Simulation summary

At the DD-PBE0 on HSE06 geometries level, Li on Zn's site next to Mg on Zn's site in wurtzite ZnO in P63mc (charge 0, spin 1/2, about Cs symmetry, nucleus: Zn with 4 O at 1.93 to 2.02 Å, 2.02 Å from the atom with the most spin) shows a quadrupole coupling eQVzz/h of ⁶⁷Zn of 17.0 MHz and a net spin on the atom (in its Voronoi cell) of 0.010 electrons. According to HSE06 hybrid DFT, a nitrogen vacancy adjacent to zinc at the aluminum position (V(N)–Zn(Al)) in wurtzite AlN (charge -1, spin 1/2, about Cs symmetry, nucleus: Zn with 3 N at 2.03 to 2.09 Å, part of the defect, 2.86 Å from the atom with the most spin) has a quadrupole coupling eQVzz/h of ⁶⁷Zn of 12.1 MHz, a field-gradient asymmetry η of 0.36, a net spin on the atom (in its Voronoi cell) of 0.083 electrons, a net s spin on the atom (in its PAW sphere) of 0.014 electrons, a net p spin on the atom (in its PAW sphere) of 0.015 electrons and a net d spin on the atom (in its PAW sphere) of 0.009 electrons.